Computed values

According to r2SCAN+rVV10, Cs3YTh2S6 in C2/m has an Y 4d PDOS at EF (states/eV/Y atom) of 1.08, a Th 6d PDOS at EF (states/eV/Th atom) of 1.32, a Th 5f PDOS at EF (states/eV/Th atom) of 0.41 and a S 3p PDOS at EF (states/eV/S atom) of 0.090.
At the r2SCAN+U level, CaCr2HfO6 in R3 shows an electron effective mass m* of 4.10 m₀.
At the r²SCAN level, MnPd6Cu3 in P21/m shows an E_f of -0.20 eV per atom.
According to r²SCAN, Y6GeSe2S3 in C2/m has a Re(ε) at 633 nm of 1.1 and an imaginary relative permittivity (2nk) at 633 nm of 3.0.
According to r2SCAN+rVV10, C4H5O3F3 in C2 has an electron effective mass m* of 28.00 m₀.
At the r²SCAN level, Sr3UZr2N6 in C2/m shows a density of states at the Fermi level of 0.22 per eV per atom.
According to r2SCAN+U+rVV10 shifted to the HSE06 gap, K3NaCo2Cl8 in P-3m1 has a refractive index in the long-wavelength limit of 1.62, an electronic part of the relative permittivity (εel) of 2.61, a 589 nm refractive index of 1.64, a Δn (long-wavelength limit) of 0.033, a Δn(589 nm) of 0.036 and a constringence of 41.
At the r2SCAN+rVV10 level, C20H24N2O6S2 in P-1 shows a conduction-band density-of-states effective mass of 4.8 m₀, a NC (300 K) of 2.6e+20 cm^-3, a ΔE to next CB of 0.19 eV, an effective mass of a hole (m*h) of 6.8 m₀, a hole density-of-states effective mass of 6.3 m₀ and a valence-band effective DOS at 300 K of 3.9e+20 cm^-3.